| Compound | Symmetry | Functional | Net moment [μB/atom] |
|---|---|---|---|
| monoclinic RuNi₂Li₃O₆ | C2 | r²SCAN+U | 0.00 |